{"formula": "Rh-doped stepped Ir(211) (one dopant atom on the Ir site 4.6 Å below the surface)", "xc": "RPBE on rescaled rev-vdW-DF2 geometries", "remark": "the same calculation in rev-vdW-DF2 missed its lab check on pure metals", "substitution energy (Rh taken from solid Rh, Ir returned to solid Ir) [eV]": -0.07}
{"formula": "OZn", "case": "F_O-V_Zn, spin-polarized, total moment 1 μB at charge state 0 and 0 μB at charge state -1", "xc": "r2SCAN", "remark": "such barriers missed their lab check, and real ones can be far lower", "classical capture barrier from the configuration-coordinate curves (electron capture at charge 0) [eV]": 0.38, "Marcus capture barrier (electron capture at charge 0) [eV]": 0.49, "classical capture barrier from the configuration-coordinate curves (hole capture at charge -1) [eV]": 0.00, "Marcus capture barrier (hole capture at charge -1) [eV]": 0.00}
{"formula": "bixbyite In2O3", "case": "point defect N_O, spin-polarized, total moment 2 μB at charge state +3 and 1 μB at charge state +2", "xc": "HISS", "remark": "such barriers missed their lab check, and real ones can be far lower", "Marcus capture barrier (electron capture at charge +3) [eV]": 0.01}
{"formula": "aqueous conversion of [VF4(OH)(H2O)]⁻ (octahedral, doublet) to [VF4(OH)]⁻ (trigonal bipyramidal, doublet)", "case": "reaction balanced with liquid water", "xc": "ωB97M-V/SMD//B3LYP-D4 with no outer waters", "remark": "not checked against measurements", "standard Gibbs energy change at 25 °C [kJ/mol]": 2.1}